At the HSE06 (partly with r²SCAN force constants) + T-matrix and Boltzmann transport level, a substitutional F impurity at the O site in monoclinic ZrO2 in P21/c (O site with CN = 3, q = +1, defect conc. 1E20/cm3, excl. free-carrier scattering, direction-averaged) (remark: the same calculation in r2SCAN missed its lab check on dopants that give free carriers; the host's anharmonic force constants fit less well than usual) shows a lattice thermal conductivity at 300 K with defect scattering from the mass difference only of 11.1 W/(m K). According to harmonic transition-state theory on optB88-vdW//rev-vdW-DF2, the surface reaction BHCl2_ads → BHCl_ads + Cl_ads on single-crystal Co(0001) (remark: the same calculation in rev-vdW-DF2 missed its lab check on barriers) has a log10 of the rate constant of the forward reaction in s⁻¹ at 200 °C of 11.6, a log10 of the rate constant of the forward reaction in s⁻¹ at 300 °C of 11.8, a log10 of the rate constant of the forward reaction in s⁻¹ at 400 °C of 12.0, a log10 of the reverse reaction rate per site in s⁻¹ at unit coverages and 300 °C of 6.3 and a log10 of the reactive sticking coefficient at 300 °C of 0.0. According to ωB97M-V//ωB97X-D3(BJ), the gas-phase dissociative electron attachment e⁻ + TaCl2Br2 → TaCl2Br⁻ + Br (remark: not checked against measurements) has a reaction threshold energy from thermochemistry at 0 K of 2.17 eV. At the r²SCAN level, an In atom (bonded to 5 O; 3.52 Å from the defect) at an O vacancy (charge 0; the missing O was bonded to 1 In and 2 Ga; nearest metals Ga at 2.0 Å, In at 2.0 Å, Ga at 2.7 Å, Ga at 3.2 Å and In at 3.5 Å) in amorphous In-Ga oxide (In:Ga = 3:1) (remark: such values missed their lab check, which had only other elements; a learned potential made the glass) shows a ¹¹⁵In quadrupolar coupling constant C_Q of -195 MHz and an asymmetry ηQ of the quadrupole coupling tensor of 0.53. According to RPBE, the Ti-doped Σ11(332)[1-10] symmetric tilt grain boundary in bcc Mo (solute coverage 1.07 atoms/nm²) (remark: the same calculation in r2SCAN missed its lab check; the solute's site lies off the boundary plane) has a minimum segregation energy over all sites, relative to the most stable bulk Mo site (negative if bound) of 0.09 eV. At the HSE06 on r²SCAN geometries level, an O atom (bonded to 3 In and 1 Zn; 2.66 Å from the defect) at an O vacancy (charge 0; the missing O was bonded to 3 In and 1 Ga; nearest metals Ga at 1.6 Å, In at 1.9 Å, In at 2.4 Å, In at 2.4 Å and Ga at 3.5 Å) in amorphous In-Ga-Zn oxide (In:Ga:Zn = 2:1:2) (remark: such values missed their lab check; a learned potential made the glass) shows a ¹⁷O QCC (C_Q) of -1.93 MHz. At the RPBE ΔSCF on r²SCAN+rVV10 geometries level, a C atom (bonded to 3 H and Al; one of 3 alike) of intact adsorbed AlMe3 on TiN(111) with a complete O monolayer at the would-be N positions and 1/3 ML of H bound to O (surface coverage 1.08 nm⁻²) (remark: its lab check passed, but had no case like this; an idealized termination; the hole is probably overscreened in this small cell) shows a C 1s binding energy (referenced to the Fermi level, calibrated to one measured line) of 283.67 eV. At the r²SCAN+rVV10 level, the etch step (*N)SiF3 + H2O(g) → *NH + SiF3(OH)(g) (H2O breaking the last Si-N back bond; once the site has reacted with 2 HF; the site also has a dative bond to *NH2) on a-Si3N4 (NH2 areal density = 4.3 nm⁻², NH areal density = 4.3 nm⁻²) (Si site, nearest neighbors before the step: F 1.61 Å, F 1.61 Å, F 1.63 Å, N 1.73 Å, N 2.15 Å, bond broken: 1.73 Å, cell area: 1.16 nm²) (remark: not checked against measurements; one patch of a glass that a learned potential made; one site of one small amorphous model; the surface is metastable, as it has a lower form) shows a reactant adsorption energy (negative if bound) of -0.46 eV. According to r²SCAN on HSE06 geometries, a Si vacancy in zinc blende SiGe in F-43m (an ordered alloy, charge -1, spin 3/2, about Td symmetry, nucleus: Ge with 4 Si at 2.40 to 2.41 Å, 4.07 Å from the atom with the most spin, mean of 12 alike) (remark: the isotropic part lacks core polarization) has a ⁷³Ge Fermi contact hyperfine interaction of -3.47 MHz and an anisotropic ⁷³Ge hyperfine coupling constant b (A∥ = a + 2b) of -0.66 MHz. At the HSE06 on r²SCAN geometries level, an O atom (bonded to 1 In, 1 Ga and 1 Zn at 1.79 to 2.06 Å) in amorphous In-Ga-Zn-O (In:Ga:Zn = 4:1:1) (undefected host, quenched structure no. 1) (remark: such values missed their lab check; a learned potential made the glass) shows a ¹⁷O QCC (C_Q) of 4.01 MHz. At the HSE06-D3(BJ)//r²SCAN+rVV10 level, the reaction OH* + aniline → NHPh* + H2O on amorphous InGaZnO4 surface with an OH density of 6.9 nm⁻² (slab cell with a surface area of 1.16 nm²) (remark: r2SCAN+rVV10 missed its lab check on barriers; one patch of a glass that a learned potential made; the slab has a lower form) shows an activation barrier from the adsorbed state of 0.68 eV and a transition-state level, with the zero of energy at the separated reactants of -0.52 eV. According to PBE0-D3(BJ)//ωB97X-D3(BJ), the gas-phase dissociative ionization e⁻ + HfCpCl2 → HfCpCl + Cl⁺ + 2 e⁻ (remark: not checked against measurements; a ground state's spin is unsure) has a reaction threshold energy from thermochemistry at 0 K of 18.22 eV. According to r²SCAN+rVV10, the reaction Si-C + NH3 → Si-NH2 + H-C of one molecule with one Si-C bond in amorphous hydrogenated silicon carbonitride (a-SiCN:H) containing 39 at.% hydrogen (Si36N22C28H54 model) (once the molecule has reacted with one 1.85 Å bond taken as typical, where the attacked silicon was bonded to 1 N and 3 C and the departing carbon to 1 H and 3 Si, making angles of 104°, 111° and 116° with the bond) (remark: the glass is a bond-switching model; other bonds change too) has a r(Si_attacked–C_leaving) of 2.75 Å, a separation between the Si under attack and the incoming molecule's N of 1.81 Å, a r(N_mol···H_transferred) of 2.55 Å and a r(leaving C···transferred H) of 1.09 Å. According to r²SCAN+rVV10, the reaction Al-O + NH3 → Al-NH2 + H-O of one molecule with one Al-O bond in Al2O3 in the amorphous state (one typical site: 1.91 Å bond, attacked Al with 5 O neighbors, leaving O with 4 Al neighbors, angles to the bond 91°, 92° and 156°) (remark: a learned potential made the glass; the starting state may be no true minimum) has a computed Γ-point band gap of the supercell in the pre-reaction complex of 4.52 eV. According to CCSD(T)//PBE0-D3(BJ), the gas-phase reaction MgCp(nPr) → MgCp + nPr (remark: not checked against measurements) has a bond dissociation energy at 298 K (as an enthalpy) of 248.1 kJ mol⁻¹. According to HSE06 on r²SCAN+rVV10 geometries, Si-substituted Pca2₁ Hf0.5Zr0.5O2, 6.25% of cation sites (-3% biaxially strained (001) film, disorder represented by a single Hf15Zr15Si2O64 SQS, concerted polarization flip, polar and spacer layers exchanging roles) has a computed energy gap (at the transition state) of 5.66 eV. According to PBEsol, perovskite CaTiO3 ((001) film at +3% biaxial strain, space group Pmn21, pseudocubic axes a ≤ b) (remark: not checked against measurements) has a unit cell parameter a of 3.918 Å, a length of lattice vector b of 3.918 Å, a unit cell parameter c of 3.734 Å, a V/Z of 57.32 Å^3 and an average bond angle at the anions bridging octahedra of 153.3 °. At the harmonic transition-state theory on r²SCAN+rVV10//rev-vdW-DF2 level, NH3* dissociation to NH2* and H* on the Rh(111) surface at a Cp precoverage of 1.3 nm⁻² (lateral cell area: 1.57 nm²) (remark: the same calculation in rev-vdW-DF2 missed its lab check on clean surfaces' barriers; the slab's lower magnetic state isn't used) shows a log10 of the rate constant of the forward reaction in s⁻¹ at 200 °C of 0.7, a log10 of the rate constant of the forward reaction in s⁻¹ at 300 °C of 2.8, a log10 of the rate constant of the forward reaction in s⁻¹ at 400 °C of 4.3, a log10 of the reverse reaction rate per site in s⁻¹ at unit coverages and 300 °C of 2.4 and a log10 of the reactive uptake coefficient at 300 °C, excluding site blocking by the layer of -3.7. At the r²SCAN + SOC + Boltzmann transport with a constant mean free path level, half-Heusler MgNiSb in F-43m (cell and coordinates from the r²SCAN meta-GGA) (remark: the same calculation in r2SCAN missed its lab check) shows an initial slope dρ_H/dB of the ordinary Hall resistivity at 295 K (negative if electron-like) of 2.29 ×10⁻¹⁰ m³/C. At the harmonic transition-state theory on rev-vdW-DF2 level, the reaction Al(acac)I* → AlI* + acac* on Al/Ni-terminated NiAl(110) (acac: acetylacetonate) (remark: this method missed its lab check on barriers) shows a log10 of the rate constant of the forward reaction in s⁻¹ at 200 °C of 1.0, a log10 of the rate constant of the forward reaction in s⁻¹ at 300 °C of 3.0, a log10 of the rate constant of the forward reaction in s⁻¹ at 400 °C of 4.3 and a log10 of the reverse reaction rate per site in s⁻¹ at unit coverages and 300 °C of 11.9. According to PBEsol + transition-state theory with r²SCAN vibrations, Re-Al divacancy in Re2Al in I4/mmm (remark: the same calculation in r2SCAN missed its lab check on diffusion in compounds; a lower path may exist) has a log10 of the defect diffusivity in the basal plane in cm²/s at 300 °C of -21.0. At the ωB97X-D3(BJ) level, gaseous InH2I (name: dihydridoiodoindium) shows a zero-point energy of 0.344 eV. At the a collision-limit estimate on ωB97M-V//PBE0-D3(BJ) level, the gas-phase reaction Ni(allyl)2 → Ni(allyl) + allyl (remark: not checked against measurements; unsure, as CCSD(T) disagrees) shows a common logarithm of an upper bound on the high-pressure-limit rate constant in s⁻¹ at 200 °C of -15.0, a common logarithm of an upper bound on the high-pressure-limit rate constant in s⁻¹ at 300 °C of -8.8 and a common logarithm of an upper bound on the high-pressure-limit rate constant in s⁻¹ at 400 °C of -4.5. According to LAK on r²SCAN geometries, 4H-SiC (space group P6₃mc) in which Ga replaces 6.25% of the Si atoms (3.0×10²¹ cm⁻³) (periodically repeated neutral dopants, h site coordinated by 4 C, r2SCAN lattice constants of the pristine host, site symmetry 3m, no SOC) (remark: not checked against measurements; another form is close in energy, and other methods may prefer it; its carriers are neither clearly free nor bound) has a band velocity relative to the undoped band's (corrected for the array's band folding, valence band, at the level that one hole per dopant would reach) of 0.87, a Bloch spectral weight retained by the unfolded valence band at the level corresponding to one hole per dopant of 56 %, a share of the band on Ga (valence band, at the level that one hole per dopant would reach) of 14 % and a share of the band on the replaced atom before doping (valence band, at the level that one hole per dopant would reach) of 1.8 %.